{"formula": "YLuO3", "sg": "R3c", "case": "(11-20) surface, 8.5 Å film", "xc": "HSE", "surface energy γ [J/m^2]": 1.35}
{"formula": "Ba3Ni2O6", "sg": "I4/mmm", "case": "(101) surface, 11.4 Å film", "xc": "MACE-MPA-0 (machine-learned potential)", "surface energy γ [J/m^2]": 0.64}